Computed values

Crystal & Space group & System & observed & Functional & Remark & Result \\
\hline
yttrium aluminium monoclinic (Y$_4$Al$_2$O$_9$) & - & neutral vacancy on the oxygen sublattice (VO), in the oxygen-rich limit & - & hybrid DFT (HSE06) & - & formation energy E$_f$ 5.80 eV \\
triclinic Ca$_4$Ti$_4$O$_{11}$ & P1 & - & - & r²SCAN+U & the crystal is unstable & energy cost of O$_2$ loss 7.23 eV per molecule \\
orthorhombic Ga$_2$GeS & Pna2$_1$ & - & - & the study of doping limits (r²SCAN, against HSE06's band edges) & - & p-type doping limit relative to the valence band maximum 0.17 eV; n-type Fermi-level limit below E$_C$ 0.43 eV; max(n-type doping limit below CBM, p-type doping limit above VBM) 0.43 eV \\
δ-GaSe & P63mc & - & - & DD-r²SCANH with spin-orbit coupling & - & difference between the lowest direct and fundamental band gaps (E$_{dir}$ − E$_g$) in DD-r2SCANH 0.00 eV \\
Cu2ZnSiTe2S2 & C2 & - & - & HSE06+D3 & - & E$_{form}$ -0.43 eV atom⁻¹ \\
chalcopyrite CuBSe$_2$ & - & - & - & r²SCAN+rVV10 & - & ρ$_{calc}$ 5.76 g/cm^3; energy above the convex hull of competing phases 33 meV per atom; atomization energy per atom 4.14 eV atom⁻¹ \\
rhombohedral Sr$_7$Nb$_6$O$_{21}$ & R-3 & hydrogen at an interstitial site (H$_\text{i}$) & - & DFT (r2SCAN) & - & relaxation volume Ω$_{rel}$ of an interstitial hydrogen atom 0.2 Å^3; change in total cell magnetisation on addition of one hydrogen atom 0.00 μB \\
monoclinic Ba$_2$MgAsP & C2/m & - & - & hybrid DFT (HSE06) & - & computed band-gap energy 1.30 eV \\
hexagonal ScZnIn & P6$_3$mc & - & - & DFT (r2SCAN) & - & ρ$_{calc}$ 6.21 g/cm^3; energy above the convex hull of competing phases -40 meV per atom; atomization energy per atom 3.11 eV atom⁻¹; DOS at the Fermi level 0.18 per eV per atom \\
PdPt31S32 & Immm & (111) surface & - & DFT (r2SCAN) & - & E$_{surf}$ 1.14 J m⁻² \\
tetragonal PtGaO$_4$ & I4$_1$md & - & - & DFT (r2SCAN) & - & V/N 10.4 Å^3/atom \\
monoclinic HfO$_2$ & - & - & density 10.108 g/cm³ (monoclinic, baddeleyite type, 298 K, X-ray density), cohesive energy 7.81 eV per atom (monoclinic, atomization enthalpy at 298 K, thermochemical cycle) & DFT (r2SCAN) & - & ρ$_{calc}$ 10.10 g/cm^3; energy above the convex hull of competing phases -389 meV per atom; atomization energy per atom 7.82 eV atom⁻¹ \\
langasite-type Ca$_3$Al$_3$NbSi$_2$O$_{14}$ & - & - & - & hybrid DFT (HSE06) & - & computed band-gap energy 5.60 eV \\
Hf3Cu2Ge3 & Cmcm & (130) surface & - & RPBE & on (130), next to Ge and Hf & RPBE dissociative adsorption energy of N$_2$ (adjacent fragments) -1.18 eV \\
monoclinic AlV$_4$Te$_8$ & C2/m & - & - & r²SCAN+rVV10 & - & V/N 25.3 Å^3/atom \\
rhombohedral Ba$_4$LaO$_5$ & R-3m & - & - & DFT (r2SCAN) & - & V/N 20.2 Å^3/atom \\